{"compound": "orthorhombic HfO₂", "space_group": "Pca2₁, no. 29", "system": "Sr(Hf)-Si(Hf) complex", "method": "r²SCAN", "metastable charge-state transition level (−/2−) referenced to the VBM [eV]": 0.70, "metastable charge-state transition level (2−/3−) referenced to the VBM [eV]": 4.88}